- CuZn3Te4 in P-43m, no. 215: r2SCAN+rVV10 compression modulus 54 GPa
- Li2MnSnO4 in Pc: HSE06 computed E_gap 2.52 eV